{"formula": "oxygen interstitial close to the amorphous Al2O3/amorphous InGa3Zn2O8 interface", "case": "1.9 Å into the amorphous InGa3Zn2O8 from interface 1, bonded to 2 Ga + 1 Zn at charge +1, bonded to 1 Ga + 1 In + 1 Zn at charge -2, Fermi level at the VBM of amorphous InGa3Zn2O8, against O2 molecules", "xc": "HSE06 hybrid DFT", "remark": "one site in one model; includes a wider rearrangement of the stack; the defect moves or rebonds away from this site; not converged with the cell's size; not checked against measurements", "formation energy (charge -2) [eV]": 4.54}
{"formula": "CHOH adsorbed on Ir(111) precovered with 2.5 Me-amd per nm²", "case": "1.61 nm² cell, Me-amd: N,N'-dimethylacetamidinate", "xc": "optB88-vdW//rev-vdW-DF2", "remark": "the same calculation in rev-vdW-DF2 missed its lab check on clean surfaces", "formation energy (against CH4(g), H2O(g) and H2(g)) [eV]": 1.11}
{"formula": "interstitial O in amorphous In-Zn oxide (In:Zn = 1:3)", "case": "at a site where it rests at charge 0 as a peroxide ion, with O bonded to Zn at 1.94 Å, Zn at 2.09 Å, In at 2.42 Å, and O bonded to Zn at 2.01 Å, In at 2.16 Å, Zn at 2.50 Å, Fermi level at the conduction band minimum, against ½O2", "xc": "HSE06 (relaxed in HSE06)", "remark": "a learned potential made the glass; not checked against measurements, and a related check on crystals missed; one site in one model", "formation energy (charge -2) [eV]": 0.11}
{"formula": "atomic C coadsorbed with 10.7 preadsorbed F atoms per nm² on Mo(110)", "case": "simulation cell of 1.12 nm² in the surface plane", "xc": "r²SCAN+rVV10//rev-vdW-DF2", "remark": "the same calculation in rev-vdW-DF2 missed its lab check on clean surfaces; the layer has a lower arrangement that the search missed", "formation energy (against CH4(g) and H2(g)) [eV]": 1.06, "change in adsorption energy from the clean surface (positive if weaker) [eV]": 0.12}
{"formula": "Hf(CH3NCH2)* on Si-terminated HfSi(210) (cell axes b < c < a)", "xc": "optB88-vdW//rev-vdW-DF2", "remark": "the same calculation in rev-vdW-DF2 missed its lab check", "formation energy (against Hf(s), CH4(g), NH3(g) and H2(g)) [eV]": 1.79}
{"formula": "adsorbed atomic Ta on Al-terminated Al3Ta(110) precovered with 8.6 × 10¹⁴ F atoms/cm²", "case": "simulation cell of 1.4 nm² in the surface plane", "xc": "rev-vdW-DF2", "remark": "this method missed its lab check on clean surfaces; the surface itself rearranges", "formation energy (against Ta(s)) [eV]": 1.68, "change in adsorption energy from the clean surface (positive if weaker) [eV]": -0.52}
{"formula": "atomic O adsorbed on Si-terminated Mo3Si(110) precovered with 17.7 O per nm²", "case": "simulation cell of 1.35 nm² in the surface plane", "xc": "optB88-vdW//rev-vdW-DF2", "remark": "the same calculation in rev-vdW-DF2 missed its lab check on clean surfaces; the surface itself rearranges; the layer rearranges into a lower form than its reference; the layer has a lower arrangement that the search missed; may include a further rebuilding of the surface", "formation energy (against H2O(g) and H2(g)) [eV]": -1.02, "change in adsorption energy from the clean surface (positive if weaker) [eV]": -0.25}
{"formula": "adsorbed SiHI2 on tetragonal WSi2(112) (Si termination, 5.6 I/nm² preadsorbed)", "case": "simulation cell of 1.24 nm² in the surface plane", "xc": "rev-vdW-DF2", "remark": "this method missed its lab check on clean surfaces; the surface itself rearranges; the layer rearranges into a higher form than its reference, and a lower one may exist; the layer has a lower arrangement that the search missed; may include a further rebuilding of the surface", "formation energy (against HI(g), SiH4(g) and H2(g)) [eV]": -1.30}
{"formula": "amorphous indium tungsten oxide (In:W = 5:1 in atomic ratio) with interstitial hydrogen", "case": "mean over 12 sites with 3 In around the hydroxyl's O, Fermi level at the conduction band minimum, against ½H2", "xc": "HSE06 hybrid DFT", "remark": "a learned potential made the glass; not checked against measurements; single trapped electrons weren't searched, and may be lower in hybrids", "formation energy (charge +1) [eV]": -0.60}
{"formula": "CHC adsorbed on Al/Cu-terminated θ-CuAl2(101)", "xc": "rev-vdW-DF2", "remark": "this method missed its lab check", "formation energy (against CH4(g) and H2(g)) [eV]": 3.43}
{"formula": "Ga vacancy near the SiO2/GaN(1-100) interface", "case": "0.6 Å into the GaN from interface 2, at a site bonded to 3 N + 1 O, Fermi level at the VBM of GaN, against α-Ga", "xc": "HISS", "remark": "one site in one model; not converged with the cell's size; a hybrid's energy for a metal is a doubtful reference; not checked against measurements", "formation energy (charge -3) [eV]": 16.16}
{"formula": "fluorine interstitial close to the amorphous HfO2/amorphous InGaZn4O7 interface", "case": "4.6 Å into the amorphous HfO2 from interface 1, bonded to 2 Hf at charge +1, bonded to 3 Hf at charge -1, Fermi level at the VBM of amorphous InGaZn4O7, against F2 molecules", "xc": "HSE06 hybrid DFT", "remark": "one site in one model; includes a wider rearrangement of the stack; not checked against measurements", "formation energy (charge 0) [eV]": -1.36}
{"formula": "oxygen interstitial close to the amorphous HfO2/amorphous Al2O3 interface", "case": "3.2 Å into the amorphous HfO2 from interface 2, bonded to 1 Al + 1 Hf + 1 O at charge +2, bonded to 1 Al + 2 Hf at charge -2, Fermi level at the VBM of amorphous HfO2, against O2 molecules", "xc": "HSE06 hybrid DFT", "remark": "one site in one model; its depth differs with its charge; not checked against measurements", "formation energy (charge -2) [eV]": 4.49}
{"formula": "SiCl2I–NiSi(010) adsorption system (nickel/silicon surface termination, Miller indices in the b < a < c setting)", "xc": "rev-vdW-DF2", "remark": "this method missed its lab check", "formation energy (against HCl(g), SiH4(g), HI(g) and H2(g)) [eV]": -3.62}
{"formula": "near-interface Ti_Si in the SiO2/Si3N4 system", "case": "1.1 Å into the amorphous SiO2 from interface 2, at a site bonded to 1 N + 3 O, Fermi level at the VBM of amorphous Si3N4, against hcp Ti and Si", "xc": "HSE06 hybrid DFT", "remark": "one site in one model; a hybrid's energy for a metal is a doubtful reference; not checked against measurements", "formation energy (charge 0) [eV]": -0.66, "formation energy (charge -1) [eV]": 2.13}
{"formula": "Ru2Al3", "sg": "I4/mmm", "case": "neutral Ru vacancy, rich limits set by the pure elements or spontaneous vacancies, ignoring other compounds", "xc": "optB86b-vdW on r²SCAN geometries", "remark": "not checked against measurements", "formation energy (Ru-rich) [eV]": 2.38, "formation energy (Al-rich) [eV]": 0.71}
{"formula": "O vacancy near the amorphous SiO2/β-Ga2O3(-201) interface", "case": "5.7 Å into the amorphous SiO2 from interface 1, at a site bonded to 2 Si, Fermi level at the VBM of β-Ga2O3, against O2 molecules", "xc": "HISS", "remark": "one site in one model; not converged with the cell's size; not checked against measurements", "formation energy (charge +2) [eV]": 0.93}
{"formula": "SiClCH2CHCH2 on Co/Si-terminated CoSi2(110)", "xc": "r²SCAN+rVV10//rev-vdW-DF2", "remark": "the same calculation in rev-vdW-DF2 missed its lab check; the surface itself rearranges", "formation energy (against CH4(g), SiH4(g), HCl(g) and H2(g)) [eV]": 0.49}
{"formula": "N adatom on Ru(0001) with a preadsorbed methylcyclopentadienyl coverage of 1.9 nm⁻²", "case": "simulation cell of 1.59 nm² in the surface plane", "xc": "RPBE//rev-vdW-DF2", "remark": "the same calculation in rev-vdW-DF2 missed its lab check on clean surfaces", "formation energy (against NH3(g) and H2(g)) [eV]": 0.05}
{"formula": "germanium vacancy close to the interface between SiO2 and Si0.5Ge0.5(001) strained to the Si lattice constant", "case": "4.9 Å from interface 1 into the Si0.5Ge0.5, site bonded to 2 Ge plus 2 Si, EF at Si0.5Ge0.5 valence-band top, chemical potential from Ge", "xc": "HSE06 hybrid DFT", "remark": "one site in one model; not checked against measurements", "formation energy (charge +1) [eV]": 3.87, "formation energy (charge 0) [eV]": 3.49, "formation energy (charge -1) [eV]": 3.55}
{"formula": "amorphous indium gallium zinc oxide (In:Ga:Zn = 3:2:1 in atomic ratio) with interstitial oxygen", "case": "at a site where it rests at charge 0 as a peroxide ion, with O bonded to Ga at 1.89 Å, Ga at 2.06 Å, and O bonded to Ga at 2.08 Å, In at 2.15 Å, In at 2.34 Å, Fermi level at the conduction band minimum, against ½O2", "xc": "DD-PBE0", "remark": "a learned potential made the glass; not checked against measurements, and a related check on crystals missed; one site in one model", "formation energy (charge -2) [eV]": -1.62}
{"formula": "adsorbed atomic H on Si-terminated NbSi2(10-12) precovered with 11.7 × 10¹⁴ O atoms/cm²", "case": "simulation cell of 1.53 nm² in the surface plane", "xc": "optB88-vdW//rev-vdW-DF2", "remark": "the same calculation in rev-vdW-DF2 missed its lab check on clean surfaces; the surface itself rearranges; the layer has a lower arrangement that the search missed; may include a further rebuilding of the surface", "formation energy (against H2(g)) [eV]": -0.19, "change in adsorption energy from the clean surface (positive if weaker) [eV]": 0.23}
{"formula": "a Ga vacancy near the interface of Al2O3 on In0.5Ga0.5As(110)", "case": "5.0 Å into the In0.5Ga0.5As from interface 1, the upper (110) face of In0.5Ga0.5As against Al2O3, at a site bonded to 4 As, Fermi level at the VBM of In0.5Ga0.5As, against α-Ga", "xc": "r2SCAN meta-GGA", "remark": "one site in one model; not converged with the cell's size; not checked against measurements", "formation energy (charge -2) [eV]": 3.16}
{"formula": "near-interface Ga_Hf in an a-HfO2/a-InGa3Zn2O8 stack", "case": "1.9 Å into the amorphous HfO2 from interface 1, at a site bonded to 6 O, Fermi level at the VBM of amorphous InGa3Zn2O8, against α-Ga and hcp Hf", "xc": "r2SCAN meta-GGA", "remark": "one site in one model; not checked against measurements", "formation energy (charge 0) [eV]": 6.88, "formation energy (charge -1) [eV]": 7.69}
{"formula": "near-interface hydrogen interstitial in a-Al2O3/bixbyite-In2O3(001)", "case": "2.3 Å into the bixbyite In2O3 from interface 1, bonded to 1 O at charge +1, bonded to 2 In at charge -1, Fermi level at the VBM of bixbyite In2O3, against H2 molecules", "xc": "HISS", "remark": "one site in one model; its depth differs with its charge; not checked against measurements", "formation energy (charge -1) [eV]": 4.81}
{"formula": "near-interface Si_Ga in an a-SiO2/a-InGaZnO4 stack", "case": "3.7 Å into the amorphous InGaZnO4 from interface 2, at a site bonded to 5 O, Fermi level at the VBM of amorphous InGaZnO4, against Si and α-Ga", "xc": "HISS", "remark": "one site in one model; a hybrid's energy for a metal is a doubtful reference; not checked against measurements", "formation energy (charge +1) [eV]": -6.37}
{"formula": "Ga_As near the Al2O3/As-terminated GaAs(001) interface", "case": "6.5 Å into the GaAs from interface 2, the lower As-terminated (001) face of GaAs against Al2O3, at a site bonded to 4 Ga, Fermi level at the VBM of GaAs, against α-Ga and grey As", "xc": "HSE06 hybrid DFT", "remark": "one site in one model; not converged with the cell's size; a hybrid's energy for a metal is a doubtful reference; not checked against measurements", "formation energy (charge +1) [eV]": 2.47, "formation energy (charge 0) [eV]": 2.43}
{"formula": "amorphous gallium zinc oxide (Ga:Zn = 1:2 in atomic ratio) with interstitial oxygen", "case": "site that relaxes to a peroxide ion in charge state 0, with one O bonded to two Ga at 1.94 and 1.94 Å and the second O to two Zn at 2.05 and 2.06 Å, EF = E_CBM, μ referenced to ½O2", "xc": "HSE06 hybrid DFT", "remark": "a learned potential made the glass; not checked against measurements, and a related check on crystals missed; one site in one model", "formation energy (charge 0) [eV]": 1.05}
{"formula": "Al on Zn's site near the interface of amorphous Al2O3 on amorphous InGaZn4O7", "case": "2.4 Å into the amorphous InGaZn4O7 from interface 2, at a site bonded to 4 O, Fermi level at the VBM of amorphous InGaZn4O7, against fcc Al and hcp Zn", "xc": "HISS", "remark": "one site in one model; a hybrid's energy for a metal is a doubtful reference; not checked against measurements", "formation energy (charge +1) [eV]": -6.77}
{"formula": "interstitial O atom near the interface of Al2O3 with GaN(0001)", "case": "5.9 Å into the GaN from interface 1, the Ga face, (0001), of GaN against Al2O3, bonded to 4 Ga at charge +2, bonded to 3 Ga + 1 N at charge 0, Fermi level at the VBM of GaN, against O2 molecules", "xc": "HSE06 hybrid DFT", "remark": "one site in one model; not checked against measurements", "formation energy (charge 0) [eV]": 1.87}
{"formula": "CH3O adsorbed on the Rh(100) surface", "xc": "r²SCAN+rVV10//rev-vdW-DF2", "remark": "the same calculation in rev-vdW-DF2 missed its lab check", "formation energy (against CH4(g), H2O(g) and H2(g)) [eV]": 0.60}
{"formula": "amorphous indium gallium zinc oxide (In:Ga:Zn = 3:1:2 in atomic ratio) with interstitial oxygen", "case": "at a site where it rests at charge 0 as a peroxide ion, with O bonded to Ga at 1.86 Å, In at 2.27 Å, and O bonded to Zn at 2.02 Å, In at 2.32 Å, Fermi level at the conduction band minimum, against ½O2", "xc": "HSE06 hybrid DFT", "remark": "a learned potential made the glass; not checked against measurements, and a related check on crystals missed; one site in one model", "formation energy (charge -2) [eV]": -0.45}